1. amorphous gallium zinc oxide with an atomic Ga:Zn ratio of 1:2, O atom (bonded to 3 Ga; 3.81 Å from the defect) at interstitial H (charge -1; as a hydroxyl; nearest metals Ga at 2.5 Å, Zn at 2.6 Å, Zn at 2.7 Å, Zn at 2.8 Å and Ga at 2.8 Å): HSE06 on r2SCAN geometries (remark: such values missed their lab check; a learned potential made the glass; metals trap two of the electrons, and in HSE06 such forms are almost never as stable as charge +1) ¹⁷O quadrupole coupling constant (C_Q) 6.09 MHz
2. amorphous indium gallium oxide with an atomic In:Ga ratio of 1:5, O atom (bonded to 3 Ga; 3.35 Å from the defect) at interstitial H (charge -1; as a hydroxyl; nearest metals Ga at 2.6 Å, Ga at 2.7 Å, Ga at 2.8 Å, Ga at 2.9 Å and Ga at 3.0 Å): LAK on r2SCAN geometries (remark: such values missed their lab check; a learned potential made the glass; metals trap two of the electrons, and in HSE06 such forms are almost never as stable as charge +1; includes a lasting rearrangement of the glass) ¹⁷O quadrupole coupling constant (C_Q) 3.33 MHz
3. amorphous In-Ga-Zn-O (In:Ga:Zn = 2:1:3), O atom (bonded to 1 In and 3 Zn; 2.16 Å from the defect) at an O vacancy with one H 2.6 Å away (charge -1; as H on metal; the missing O was bonded to 3 In and 1 Zn; the metals nearest to the vacant site are In at 1.8 Å, Zn at 2.3 Å, In at 2.3 Å, In at 2.6 Å and Zn at 2.8 Å): DFT (r2SCAN) (remark: such values missed their lab check; a learned potential made the glass; it may ionize in a larger cell; metals trap two of the electrons, and in HSE06 such forms are almost never as stable as charge +1) ¹⁷O quadrupole coupling constant (C_Q) 1.75 MHz, EFG asymmetry parameter η 0.36
4. amorphous In-Ga oxide (In:Ga = 1:2), O atom (bonded to 1 In and 2 Ga; 3.96 Å from the defect) at an O vacancy holding one H (charge +1; as H on metal; the missing O was bonded to 2 In and 2 Ga; nearest metals Ga at 1.9 Å, In at 2.1 Å, In at 2.3 Å, Ga at 2.5 Å and Ga at 3.7 Å): HSE06 on r2SCAN geometries (remark: such values missed their lab check; a learned potential made the glass; the structure isn't a minimum in HSE06) ¹⁷O quadrupole coupling constant (C_Q) 4.27 MHz